Crystal; Case; Method; Remark; Arrhenius parameter E_a for the rate constant from the adsorbed state at 250 °C [eV]; lg(k/s⁻¹) for the reaction starting from the adsorbed state, 250 °C; log10 of the backward rate constant (s⁻¹) at 250 °C; E_a for desorption of the gaseous product (Arrhenius, 250 °C) [eV]; Base-10 logarithm of the product desorption rate constant in s⁻¹ at 250 °C; log10 γ (γ = reaction probability per collision) at 250 °C
amorphous SiO₂ film surface with an areal OH density of 4.1/nm²; "reaction O-H* + HfCp2Me2 → O-Hf(C5H5)2Me* + CH4 (HfCp2Me2 = bis(cyclopentadienyl)dimethylhafnium) at a full inhibitor layer of trimethoxy(propyl)silane (bound by Si(nPr)(OMe)3 + H* → SiC5H13O2* + CH4O; 2.8 per nm²), less one molecule per cell,, 1.45 nm² supercell, gas pressure 10 Pa"; transition-state theory on HSE06-D3(BJ)//r²SCAN+rVV10; "not checked against measurements; one patch of a glass that a learned potential made; the slab has a lower form; with estimated vibrations"; 0.95; 1.8; -12.6; 0.22; 10.4; -9.0